Simulation summary

Within r²SCAN+rVV10, the band of the C-C stretch of CH3 bonded to C (mixed with the rock of CH3 bonded to C; the higher in wavenumber of 2 such; one mode per cell) at the reacting site after the step O-HfCl3* + iPrOH → O-HfCl2(OiPr)* + HCl (earlier: HfCl4 binds at O-H and loses Cl as HCl) on α-cristobalite SiO2(101) surface with 4.9 single silanol groups per nm² (cell area 1.6 nm²) (remark: such values missed their lab check in r2SCAN+rVV10; the product may have lower forms) is found to have a wave number (harmonic) of 1151 1/cm and a harmonic wavenumber ν̃ of the deuterated analogue (D instead of H) of 913 1/cm.